First-principles data

Crystal  Space group  System  Method  Remark  Result
baddeleyite-type hafnia  -  point defect V(Hf), net magnetization 1 μB (q = -1), 0 μB (q = -2), metastable geometry for q = -1  HSE06 hybrid DFT  one charge is never the lowest (negative U); such values missed their lab check  Franck–Condon shift dFC in charge state -1, from the geometry of charge state -2 1.54 eV; HR factor, q = -1, starting at the q = -2 geometry 56; effective mode energy in charge state -1, one-dimensional -1/-2 configuration coordinate 24 meV; Franck–Condon shift dFC in charge state -2, from the geometry of charge state -1 1.60 eV; HR factor, q = -2, starting at the q = -1 geometry 52; effective mode energy in charge state -2, one-dimensional -1/-2 configuration coordinate 27 meV
low quartz (silicon dioxide)  -  point defect F(O), spin state with total moment 0 μB for defect charge +1 and 1 μB for defect charge 0  r2SCAN meta-GGA  one charge is never the lowest (negative U); from an extrapolated curve; such values missed their lab check  Franck–Condon shift dFC in charge state 0, from the geometry of charge state +1 3.90 eV
β-Si3N4  P63/m  C on Si's site next to interstitial H, net spin 0 μB at charge -1 and 1 μB at charge -2  HSE06 hybrid DFT  it has rearranged away from the named sites; one charge is never the lowest (negative U); such values missed their lab check  Franck–Condon shift dFC in charge state -1, from the geometry of charge state -2 2.09 eV
silicon-I  -  point defect Ni(Si), spin state with total moment 1 μB for defect charge +1 and 0 μB for defect charge 0  r2SCAN meta-GGA  the spin is unsure; such values missed their lab check  Franck–Condon shift dFC in charge state +1, from the geometry of charge state 0 0.10 eV; HR factor, q = +1, starting at the q = 0 geometry 7.9; effective mode energy in charge state +1, one-dimensional +1/0 configuration coordinate 13 meV; Franck–Condon shift dFC in charge state 0, from the geometry of charge state +1 0.11 eV; HR factor, q = 0, starting at the q = +1 geometry 6.4; effective mode energy in charge state 0, one-dimensional +1/0 configuration coordinate 17 meV